Computed values

* BBr₃ + (CH₃)₃CNH₂ → BBr₂NHC(CH₃)₃ + HBr TS (protolysis, gas phase), singlet pathway: ωB97X-D3(BJ) interatomic distance R(B-Br) of the cleaving bond 3.02 Å, Mayer bond order (MBO) of the B–Br bond being broken 0.24, interatomic distance R(H-N) of the cleaving bond 1.14 Å, Mayer bond order (MBO) of the H–N bond being broken 0.59, d(B–N) of the forming bond 1.51 Å, MBO of the forming B–N bond 1.05
* encounter complex for gas-phase conversion of BH₂Br and AlH₃ into BH₃ and AlH₂Br by ligand exchange, singlet state: ωB97X-D3(BJ) B-Br internuclear distance for the bond broken in going from reactants to products 1.97 Å, B-Br MBO (bond broken on reaction) 1.15, Al-H internuclear distance for the bond broken in going from reactants to products 1.76 Å, Al-H MBO (bond broken on reaction) 0.41, B-H bond distance (bond that forms during the reaction) 1.28 Å, bond order (Mayer) of the B–H bond formed on going from reactants to products 0.54